Computed values

Calculations on AgHg2GaS2Se2 (Cm) with DFT-HSE06 yield a mean atomic volume of 26 Å³/atom.
Calculations on tetragonal Al$_{2}$TiW$_{5}$ (P$\bar{4}$m2, tetragonal) with SevenNet-0 (machine-learned potential) yield a mean atomic volume of 16 Å³/atom.
With vdW-DF2, we obtain for HfNb2WC4 (Cm) a mean atomic volume of 12 Å³/atom.
Calculations on trigonal Ba$_{2}$MgSn$_{6}$ (P$\bar{3}$m1, trigonal) with PET-MAD-S 1.6 (machine-learned potential) yield a mean atomic volume of 30 Å³/atom.